{"formula": "(Al + V)-doped rutile TiO2 (8-f.u. cell, Ti sites substituted with 1 Al and 1 V)", "case": "lowest arrangement found, stress-free, space group P1", "xc": "r2SCAN+rVV10", "remark": "not checked against measurements", "effective coordination number of V": 4.4, "largest displacement of V from its ideal site [Å]": 0.27, "mean bond length of Al [Å]": 1.913, "shortest bond of Al [Å]": 1.876, "effective coordination number of Al": 6, "largest displacement of Al from its ideal site [Å]": 0.03}
{"formula": "V-doped antipolar o-Hf0.5Zr0.5O2 (Pbca) with 12.5% V and 3.12% compensating vacancies, both as fractions of the cation sites", "case": "stress-free, one quasi-random Zr14Hf13V4O64 cell", "xc": "r2SCAN+rVV10", "effective coordination number of V": 4.0, "mean bond length of V [Å]": 1.808, "effective coordination number of Hf": 6.7, "mean bond length of Hf [Å]": 2.124, "effective coordination number of Zr": 6.7, "mean bond length of Zr [Å]": 2.141}
{"formula": "vanadium-doped tetragonal ZrO2 (P42/nmc), 12.5% of cation sites occupied by V, with compensating vacancies on 3.12% of cation sites", "case": "stress-free, one quasi-random Zr27V4O64 cell", "xc": "r2SCAN+rVV10", "remark": "the tetragonal cell is distorted, and is tetragonal only on average", "effective coordination number of V": 4.1, "mean bond length of V [Å]": 1.758, "effective coordination number of Zr": 6.4, "mean bond length of Zr [Å]": 2.135, "effective coordination number of O": 2.7, "mean bond length of O [Å]": 2.043}
{"formula": "non-polar orthorhombic (Pbcn) HfO2 with V on 12.5% of the cation sites and compensating vacancies on 3.12% of the cation sites", "case": "stress-free, one quasi-random Hf27V4O64 cell", "xc": "r2SCAN+rVV10", "effective coordination number of V": 4.2, "mean bond length of V [Å]": 1.798, "effective coordination number of Hf": 5.7, "mean bond length of Hf [Å]": 2.074, "effective coordination number of O": 2.6, "mean bond length of O [Å]": 2.020}